Calculated properties

Rb2OsO2F4 in C2/m by r2SCAN → theoretical band gap E_g 1.66 eV
ordered Hg0.75Cd0.25S in P-43m by LDA → theoretical band gap E_g 0.00 eV